Formula & Case & Theory & Remark & Highest temperature of the ALD window (scanned from 50 to 400 °C) [°C] \\
\hline
thermal atomic layer deposition of Pt on Pt(111) using Pt(CH3)2(CO)2, O2 and NH3, pulsed in that order & doses: 10 Pa for 2 s then 100 Pa for 10 s then 100 Pa for 10 s, with 5 s purges & a mean-field microkinetic model on r²SCAN+rVV10//rev-vdW-DF2 (worse than guessing on published processes) & this model missed its lab check; the model has no sink for the precursor's carbon, so any that stays limits growth; no sign that the precursor is stable; saturation is unsure, as dense layers rebuild the surface & 400 \\
thermal ALD of Ir on Ir(100) from Ir(acac)3, then O2 & doses: 10 Pa for 2 s then 100 Pa for 10 s, with 5 s purges, acac: acetylacetonate & a mean-field microkinetic model on rev-vdW-DF2 (worse than guessing on published processes) & this model missed its lab check; the model has no sink for the precursor's carbon, so any that stays limits growth; no sign that the precursor is stable; saturation is unsure, as dense layers rebuild the surface; rests on which adsorbates are assumed to crowd each other; the precursor may go on decomposing, so the real window may end far lower; the film may be impure; near this end, the outcome rests on a by-product's vapour pressure, which is very unsure; near this end, etching may be this functional's error & 350 \\